Calculated properties

HSE06 run on Nb5W4 in I4/mmm (remark: doubtful: it includes the strain energy of another functional's geometry) finished: formation enthalpy = -0.04 eV per atom
HSE06 run on (11-20) Zr2N2S surface in #164, slab thickness = 7.2 Å finished: E_surf = 1.65 J/m²